{"compound": "HfZrO₄", "space_group": "P1̄, #2", "system": "Sc_Hf center, ordered phase of the alloy", "method": "HSE06", "distance from the Sc atom to its nearest neighbour, O (charge +1) [Å]": 2.06, "displacement of the Sc atom from the lattice site (charge +1) [Å]": 0.20, "distance from the Sc atom to its nearest neighbour, O (charge -1) [Å]": 2.06, "displacement of the Sc atom from the lattice site (charge -1) [Å]": 0.03}